First-principles data

the Sr3CaS4 (1 1 0) surface (P4/mmm) (film thickness 11.8 Å) was studied in HISS (remark: doubtful: it includes the strain energy of another functional's geometry), where its γ_surf equals 0.43 J/m^2.
A sheet of Re2STe3 (P-1) (1 layer) was studied in rVV10, where its formation energy equals -0.08 eV atom⁻¹.
Within HSE, the (100) surface of SrPdAuSn2 (P4/nmm) (7.0 Å film) is found to have a work function of 3.78 eV.
A neutral missing gallium atom (VGa) (site 1 of 3) in La2Rh3AuGa4 (P-4m2) (30-atom cell, μ_i = μ_i(pure element)) was studied in GGA-PBEsol, where its formation enthalpy equals 1.51 eV.
FeTeO3F (P21/c) was studied in r²SCAN (remark: not the ground state), where its largest on-site spin moment equals 4.051 Bohr magnetons.
Ga substituting for Zn in Ca2Ag5Zn2 (P4/mmm) (1 in 8) was studied in GGA-PBEsol, where its average DOS within approximately ±0.4 eV of the Fermi level equals 0.384 states/eV per atom.
Within HSE12s, the (0 1 0) face of barium orthosilicate (Ba2SiO4) (P21/m) (film thickness 8.5 Å) (remark: doubtful: it includes the strain energy of another functional's geometry) is found to have a γ_surf of 0.60 J/m^2.
Sr2MgPd3Ge4 (C222) was studied in GGA-PBEsol, where its average DOS within approximately ±0.4 eV of the Fermi level equals 0.480 states/eV per atom.
A neutral missing titanium atom (VTi) in KLaTi2O6 (P4/mmm) (40-atom supercell) was studied in HSE (remark: doubtful: a hybrid seldom loses a moment, so this one has probably kept a false state from its start), where its calculated largest eigenvalue gap in the neighborhood of the Fermi level equals 1.654 eV, its calculated energy of the lowest unoccupied state relative to the highest occupied state equals 0.000 eV, its net magnetic moment of the simulation cell (spin only) equals 0.000 Bohr magnetons and its largest on-site spin moment equals 0.900 Bohr magnetons.
the MgNi2In (10-10) surface (P63/mmc) (film thickness 11.1 Å) was studied in r2SCAN+rVV10, where its work function equals 4.55 eV.
Within r2SCAN+D3(BJ), phosphorus at the sulfur position (PS) (site 2 of 3) in Zr2TiS6 (P-3m1) (substitution level 1/24) (remark: doubtful) is found to have a net magnetic moment of the simulation cell (spin only) of 0.335 Bohr magnetons and a largest on-site spin moment of 0.085 Bohr magnetons.
the half-Heusler YbPdBi (1 1 0) surface (film thickness 4.7 Å) was studied in r²SCAN, where its calculated bandgap energy equals 0.00 eV.
Within r2SCAN+D3(BJ), a 2D sheet of ScBi4SbTe9 (Cm) (number of layers: 1) (remark: doubtful) is found to have an ionization energy of 5.58 eV.
CaAuInGa (Cmc21) was studied in LDA (remark: doubtful: it includes the strain energy of another functional's geometry), where its formation energy equals -0.62 eV atom⁻¹.
The (001) surface of GaSb (P42/mnm) (8.7 Å film) was studied in GGA-PBEsol, where its γ_surf equals 0.46 J/m^2.
Within rVV10, the LaYSeS (11-20) surface (R3m) (film thickness 16.1 Å) (remark: doubtful: it includes the strain energy of another functional's geometry) is found to have a γ_surf of 1.16 J/m^2.
ScMnFe4 (F-43m) was studied in HSEsol, where its average DOS within approximately ±0.4 eV of the Fermi level equals 0.664 states/eV per atom, its spin polarization near E_F equals -66.49 % and its largest on-site spin moment equals 4.047 Bohr magnetons.
Within MACE-MPA-0+D3(BJ) (machine-learned potential), a neutral phosphorus-on-antimony antisite (PSb) in Al7P4Sb3 (R3) (42-atom cell, μ_i = μ_i(pure element)) is found to have a formation enthalpy of -0.94 eV.
HfTiSe2Te2 (Cm) was studied in r2SCAN+rVV10 (remark: doubtful: it includes the strain energy of another functional's geometry), where its formation energy equals -1.16 eV atom⁻¹.
Within GGA-PBEsol, Nb2Mo3 (P4/mmm) is found to have a cell volume per atom of 16.1 Å^3/atom.
Within PBEsol+DMFT, ZrNbW4Cr2N4 (I4mm) is found to have a max. long-lived d moment (PM state) of 0.100 Bohr magnetons, a largest instantaneous d-shell magnetic moment of 1.808 Bohr magnetons and a quasiparticle mass enhancement of 1.056.
Within r²SCAN, a neutral missing manganese atom (VMn) in Nb2CrMn (Fm-3m) (32-atom supercell) is found to have an average outward displacement of the defect's nearest neighbors of -0.042 Å and a largest atomic shift in the host crystal of 0.042 Å.
Within r²SCAN, magnesium at the thallium position (MgTl) in Tl2MnSnTe4 (I-42m) (substitution level 1/8) (remark: not the ground state) is found to have a calculated largest eigenvalue gap in the neighborhood of the Fermi level of 0.364 eV and a calculated energy of the lowest unoccupied state relative to the highest occupied state of 0.364 eV.
Copper at the silver position (CuAg) (site 2 of 2) in Ag3SnSe4 (I-42m) (substitution level 1/12) was studied in GGA-PBEsol, where its average DOS within approximately ±0.4 eV of the Fermi level equals 0.501 states/eV per atom.